According to rev-vdW-DF2, SiH/NiSi₂(111) (Si-terminated) (remark: this method missed its lab check) has a formation energy referenced to gas-phase SiH₄ and H₂ of -0.13 eV. According to r²SCAN-D4//PBE0-D3(BJ), the gas-phase reaction AlH2(Me-amd) → AlH(Me-amd) + H (Me-amd: N,N'-dimethylacetamidinate) (remark: not checked against measurements) has a Δ_rH(298 K) of 347.6 kJ mol⁻¹. According to LAK, an O vacancy in a stack of monoclinic HfO2(010) between W(110) electrodes with 5.6 more O per nm² (6.5 Å from the electrode's outer plane at interface 1, in the monoclinic HfO2, at a site bonded to 3 Hf, 9.4×10¹³ per cm²) (remark: one site in one model; another charge is nearly as low) has a defect charge state in electronic equilibrium with the electrode of 0.00 e and a defect-to-electrode electron transfer (Bader charge analysis) of 0.01. At the transition-state theory on ωB97M-V//r²SCAN+rVV10 level, Mo(CO)6 adsorbed on a full inhibitor layer of butyl(dimethylamino)dimethylsilane (bound by SiMe2(nBu)(NMe2) + H* → SiC6H15* + C2H7N; 2.1 per nm²), less one molecule per cell, on a-SiO₂ with an OH site density of 4.1 sites/nm² (surface cell area 1.45 nm²) (remark: not checked against measurements; one patch of a glass that a learned potential made; the slab has a lower form; with estimated vibrations) shows an Arrhenius E_a for molecular desorption at 250 °C of 0.48 eV, a common logarithm of k_des in s⁻¹ for the molecularly adsorbed species leaving intact at 150 °C of 10.6, a common logarithm of k_des in s⁻¹ for the molecularly adsorbed species leaving intact at 250 °C of 11.8 and a common logarithm of k_des in s⁻¹ for the molecularly adsorbed species leaving intact at 350 °C of 12.5.